Compound	Symmetry	Theory	Result
BaLiRbCl4	P21/m	r2SCAN+rVV10	electron mass (along b) 0.40 m_e; electron mass (at 11° from c) 0.52 m_e; electron mass (at 11° from the normal to the bc plane) 0.62 m_e
AlCl4	P-1	r2SCAN+rVV10	electron mass (at 12° from the normal to the bc plane) 11 m_e
SrPb2O2Cl2	C2/m	r2SCAN+rVV10	electron mass (at 8° from a) 0.51 m_e; electron mass (along b) 0.55 m_e; electron mass (at 8° from the normal to the ab plane) 0.91 m_e
SrGeO3	P21/c	r²SCAN	electron mass (at 9° from [10−1]) 0.41 m_e; electron mass (at 16° from [101]) 0.44 m_e; electron mass (along b) 0.45 m_e
AlCaGeF	P4/nmm	r²SCAN	electron mass (in the ab plane) 0.19 m_e; electron mass (along c) 4.0 m_e
MnI2·2H2O	C2/m	r2SCAN+U+rVV10	electron mass (normal to the ab plane) 0.89 m_e; electron mass (along a) 4.8 m_e; electron mass (along b) 7.9 m_e
CdNaK2Cl5	Cmc21	r2SCAN+rVV10	electron mass (along a) 0.43 m_e; electron mass (along b) 0.58 m_e; electron mass (along c) 0.59 m_e
V2O5	Fdd2	r²SCAN	electron mass (along b) 1.8 m_e; electron mass (along a) 1.9 m_e; electron mass (along c) 14 m_e
CuFrBr3	I4/mmm	r2SCAN+rVV10	electron mass (in the ab plane) 0.20 m_e
Bi2YbO4Cl	P4/mmm	r²SCAN	electron mass (in the ab plane) 23 m_e
C13H14BrNO2S2	P-1	r2SCAN+rVV10	electron mass (at 3° from b) 2.1 m_e; electron mass (at 3° from the normal to the bc plane) 5.1 m_e; electron mass (at 2° from the normal to the ab plane) 8.0 m_e
Zr3Tl3LiS8	R-3m	r²SCAN	electron mass (in the ab plane) 0.68 m_e; electron mass (along c) 2.1 m_e
MgBiTlBr6	P-31c	r2SCAN+rVV10	electron mass (in the ab plane) 0.85 m_e; electron mass (along c) 1.1 m_e
WTl2OCl5	I4mm	r2SCAN+U+rVV10	electron mass (in the ab plane) 4.0 m_e; electron mass (along c) 2.4 m_e
ZnBi2O4	C2/m	r2SCAN+rVV10	electron mass (along b) 0.34 m_e; electron mass (at 14° from a) 0.52 m_e; electron mass (at 14° from the normal to the ab plane) 1.1 m_e
AlAgCs2As2	Ibam	r2SCAN+rVV10	electron mass (along c) 0.22 m_e; electron mass (along a) 0.34 m_e; electron mass (along b) 1.7 m_e
RaGdAgS3	C2/m	r2SCAN+rVV10	electron mass (along b) 0.34 m_e; electron mass (along c) 0.43 m_e; electron mass (normal to the bc plane) 1.2 m_e
AuK2Sb	Cmcm	r2SCAN+rVV10	electron mass (along c) 0.17 m_e; electron mass (along a) 0.67 m_e; electron mass (along b) 0.77 m_e
TaCs3Se4	Pnma	r2SCAN+rVV10	electron mass (along a) 1.7 m_e; electron mass (along c) 2.4 m_e; electron mass (along b) 3.2 m_e
AlNiDy3S7	P63	r²SCAN	electron mass (in the ab plane) 6.9 m_e; electron mass (along c) 4.8 m_e
InTb3S6	Pnnm	r²SCAN	electron mass (along c) 0.32 m_e; electron mass (along a) 0.60 m_e; electron mass (along b) 1.5 m_e
GeVB2O6	R-3	r2SCAN+U	electron mass (in the ab plane) 1.1 m_e; electron mass (along c) 2.9 m_e
Sn2Zn2Sb3P	C2	r2SCAN+rVV10	electron mass (at 18° from a) 0.096 m_e; electron mass (along b) 0.12 m_e; electron mass (at 18° from the normal to the ab plane) 0.16 m_e
CsW(PO4)2	C2/m	r2SCAN+U	electron mass (along b) 1.5 m_e; electron mass (along a) 2.5 m_e